First-principles data

PET-MAD-S 1.6 (machine-learned potential) gives a (11-20)-oriented trigonal Rb2NaRhBr6 surface in P-3m1 (11.0-Å-thick slab) a surface energy of 0.17 J/m2.

DFT-HSE06 gives the (11-20) surface of KRhTe2 in R3m (10.2 Å film) (remark: doubtful: it includes the strain energy of another functional's geometry) a surface energy of 0.52 J/m2.

DFT-HSE06 predicts that a (100)-oriented tetragonal ZrTa2WC4 surface in I-4m2 (11.2-Å-thick slab) (remark: doubtful: it includes the strain energy of another functional's geometry) has a surface energy of 1.47 J/m2.

r²SCAN+rVV10 gives a (100)-oriented tetragonal BaMnCoP2 surface in I-4m2 (5.7-Å-thick slab) (remark: doubtful: it includes the strain energy of another functional's geometry) a surface energy of 1.29 J/m2.

DFT-HSE06 predicts that a (100)-oriented tetragonal Ta4Al5 surface in I4/mmm (8.8-Å-thick slab) (remark: doubtful: it includes the strain energy of another functional's geometry) has a surface energy of 2.07 J/m2.

PBEsol+D3(BJ) gives a (110)-oriented monoclinic Sn5S6 surface in C2/m (11.8-Å-thick slab) (remark: doubtful: it includes the strain energy of another functional's geometry) a surface energy of 0.34 J/m2.

SevenNet-0 (machine-learned potential) gives a (010)-oriented monoclinic Sc3In2Se6 surface in C2/m (17.3-Å-thick slab) a surface energy of 0.60 J/m2.

r²SCAN+SOC gives a (010)-oriented orthorhombic TiTaMo3 surface in Fmm2 (9.1-Å-thick slab) (remark: doubtful: it includes the strain energy of another functional's geometry) a surface energy of 2.62 J/m2.